Calculated properties

r²SCAN on HSE06 geometries gives Al on Ga's site next to a vacancy of Zn in InGaZnO4 (P2/m) (Ga and Zn ordered in rows, charge -1, spin 1/2, about C1 symmetry, nucleus: Zn with 4 O at 1.97 to 1.99 Å, 1.99 Å from the atom with the most spin) (remark: this charge is never the stable one) a C_Q(⁶⁷Zn) of 10.0 MHz and an atomic spin population (Voronoi partitioning) of 0.006 electrons.
HSE gives interstitial O in wurtzite ZnO (P63mc) (charge +1, spin 1/2, about C1 symmetry, nucleus: Zn with 4 O at 1.91 to 2.07 Å, 2.07 Å from the atom with the most spin, mean of 2 alike) a C_Q(⁶⁷Zn) of 39.6 MHz, an asymmetry parameter η of 0.10, an atomic spin population (Voronoi partitioning) of 0.006 electrons, a net s-electron spin within the atom's projector augmented-wave sphere of -0.002 electrons, a p contribution to the site's PAW-sphere spin magnetisation of 0.001 electrons and a d-projected spin magnetization within the atom's PAW sphere of 0.007 electrons.